compound	space group	theory	theoretical smallest direct gap [eV]
K5Ti2F13	Cm	hybrid DFT (HSE06)	4.90